DFT results

- InGaZnO₄ with an amorphous structure, O atom (neighbours Ga at 2.07 Å (which has 5 O), In at 2.09 Å (5 O), In at 2.13 Å (6 O), Zn at 2.27 Å (5 O)), defect-free, quenched sample 7, rearranged to a lower form, 1 eV broadening, energy scale calibrated to ZnO's measured peak: LAK with a full core hole on r²SCAN geometries (remark: not checked against measurements; a learned potential made the glass) maximum cross-section σ_max of the 1st of 2 O K-edge absorption peaks 0.72 Mb, absolute height of the 2nd of 2 peaks in the oxygen K-edge absorption spectrum 0.83 Mb